Simulation summary

Compound & Space group & Functional & Spin magnetic moment of Ru [μB] \\
\hline
RuO$_2$ (ruthenium oxide) & P4$_2$/mnm & HSE06+D3 & 1.05 \\